Simulation summary

When a two-dimensional (2D) nanosheet of VOCl (+4.8% biaxial strain in its plane) is calculated with HSE06, the theoretical E_gap is 2.57 eV.